Calculated properties

According to HSE06, tetragonal FrCs4HBr4 in #87 (+1.5% uniaxial deformation along [100]) (remark: without LO-TO splitting) has a top zone-centre optical mode of 375 cm-1.
At the HSE06 level, tetragonal MgLa2Y in #99 (remark: without LO-TO splitting) shows a top zone-centre optical mode of 213 cm-1.
At the PBEsol level, tetragonal MgAgCu2 in #119 shows a formation enthalpy of -0.04 eV/atom.
According to r2SCAN, tetragonal RbMgBi in #129 ((110) biaxial strain, ε = -1.5%) has a volume of 35.2 Å³/atom.
According to vdW-DF-cx, tetragonal Mo2IrSi3 in #123 ((110) biaxial strain, ε = +3%) has a volume of 14.1 Å³/atom.
At the LAK level, monoclinic HfTaSe2Te2 in #10 shows a calculated bandgap of 0.00 eV.
At the r2SCAN-L level, TiCo2Al2 in I4/mmm (at 4 GPa) shows an electronic density of states near the Fermi level (within about 0.2 eV) of 0.764 states/eV per atom, a spin polarization ratio near the Fermi energy of -21.21 % and a maximum spin magnetic moment on a single atom of 1.369 μB.
At the r2SCAN+D3(BJ)+SOC level, trigonal Hf2SnS6 in #164 shows a volume of 22.5 Å³/atom.